Computed values

Crystal, Symmetry, Case, Method, Lowest zone-centre optic mode frequency (negative when imaginary) [1/cm]
cadmium mercury telluride (Cd₅HgTe₆), P3m1, -, Stillinger-Weber (force field), 23.29
CuPt-ordered GaAlAs2, R3m, +2.4% uniaxial strain along [0001], GFN1-xTB (tight binding), 47.12